First-principles data

YCa3Te4 (space group Cmmm) was studied in DFT (LDA), where its mean density of states in a window of roughly ±0.2 eV centred on EF equals 0.289 states/eV per atom.
Within DFT-r2SCAN, α-diplatinum silicide (under uniaxial strain of +2% in the [110] direction) is found to have a mean density of states in a window of roughly ±0.2 eV centred on EF of 0.301 states/eV per atom, an average band velocity magnitude at EF of 9.010 10⁵ m/s, a ΔE vs. the undeformed cell of 6.451 meV per atom and a uniaxial stress (tension positive) of 6.147 GPa.
Fe3MoTe4 (space group P-43m) was studied in DFT-r2SCAN (remark: doubtful), where its mean density of states in a window of roughly ±0.2 eV centred on EF equals 0.903 states/eV per atom, its spin polarisation near the Fermi level equals -100 % and its largest atomic spin magnetic moment equals 3.046 μB.
Within DFT-PBEsol, NaUO4 (space group R-3m) (+3.6% biaxial strain in the (0001) plane) is found to have a mean density of states in a window of roughly ±0.2 eV centred on EF of 0.457 states/eV per atom and a mean biaxial stress (tension positive) of 9.084 GPa.
Within r²SCAN+D3(BJ), Re2TiS4Se2 (space group P3m1) (same cell size and shape as NbRe2S4Se2) is found to have a mean density of states in a window of roughly ±0.2 eV centred on EF of 0.539 states/eV per atom.
GaNi2Y (space group P63/mmc) (ε_biax = -4.5% in the (0001) plane) was studied in DFT-r2SCAN, where its mean density of states in a window of roughly ±0.2 eV centred on EF equals 0.608 states/eV per atom, its ΔE vs. the undeformed cell equals 58.19 meV per atom and its mean biaxial stress (tension positive) equals -12.44 GPa.
MoCs2Br5I (space group I4mm) was studied in DFT-PBEsol, where its mean density of states in a window of roughly ±0.2 eV centred on EF equals 0.647 states/eV per atom, its spin polarisation near the Fermi level equals 100 % and its largest atomic spin magnetic moment equals 1.645 μB.
Within DFT-HSE06, Ag3Cl5 (space group C2/m) (+2% uniaxial strain along [010]) is found to have a mean density of states in a window of roughly ±0.2 eV centred on EF of 0.172 states/eV per atom.